Simulation summary

Calculations on LaYMo₂N₆ (space group Pm) (-1.2% uniaxial strain along [001]) with r2SCAN yield a mean atomic volume of 16.0 Å3/atom.

Calculations on Pd₂AuCu₃ (space group P4/mmm) with BEEF-vdW yield a calculated E_gap of 0.00 eV.

With HSE06, we obtain for BaGa₂Te₄ (space group P4/nbm) a calculated Eg (direct) of 1.290 eV.

Calculations on Nb₂Pd₃ (space group Immm) with r2SCAN yield an E_form of -0.36 eV per atom.

Calculations on D022 vanadium trialuminide (+4.5% shear strain between [100] and [001]) with PBEsol (remark: without LO-TO splitting) yield a highest phonon wavenumber at q = 0 (without LO–TO splitting) of 394 cm-1.

Calculations on Y₂Pt₃AuAl₂ (space group P3m1) (on the lattice of Y2Pt3NiAl2) with N12-SX yield a calculated E_gap of 0.00 eV.

With TM, we obtain for YPdAs (space group P6₃mc) an electronic density of states near the Fermi level (within about 0.2 eV) of 0.215 states/eV per atom.

In the lab, LiNbO3 (R3c) shows an optical gap of 3.9 eV (single crystal, 298 K, approximate, absorption edge near 320 nm, undoped, unreduced). With TPSS, we obtain for ferroelectric LiNbO3 (space group R3c) (+0.5% biaxial strain in the (11-20) plane) a calculated E_gap of 3.75 eV.